DFT results

Task: estimate the AK13 result for InAlB2P4 (Pmm2) (at 5 GPa).
Answer: calculated smallest direct gap 1.121 eV